Si₂CO₆ in C222 by r²SCAN+D3(BJ)-ATM → volume 11.5 Å³ per atom
ZnSnS2 in P4/nmm, at 2 GPa by rVV10 → volume 23.1 Å³ per atom
beryllium chromite in Pnma by PBE+U → volume 9.5 Å³ per atom
Zr₂SrBaO₆ in P4/mmm, under uniaxial strain of +1.6% in the [100] direction by MACE-MPA-0 (machine-learned potential) → volume 15.2 Å³ per atom